Calculated properties

We ran harmonic transition-state theory on rev-vdW-DF2 on H₂O* → OH* + H* on Ru(0001) precovered with 0.6 cymene nm⁻² (1.59 nm² cell, cymene: p-cymene) (remark: this method missed its lab check on clean surfaces' barriers; any barrier to entering the layer is left out) and found that its log10 of the reactive sticking probability at 300 °C, assuming no blocking by the layer is -2.2.
When SiH(CH₃)₃(ads) → Si(CH₃)₃(ads) + H(ads) on Ir(111) at a Cl precoverage of 7.8 nm⁻² (periodic surface cell of 1.03 square nanometres) is calculated with harmonic transition-state theory on r2SCAN+rVV10//rev-vdW-DF2 (remark: the same calculation in rev-vdW-DF2 missed its lab check on clean surfaces' barriers; the search may have missed a lower arrangement of the layer; any barrier to entering the layer is left out; may be too fast, as any rise to the separated fragments isn't counted), the log10 of the reactive sticking probability at 300 °C, assuming no blocking by the layer is -4.7.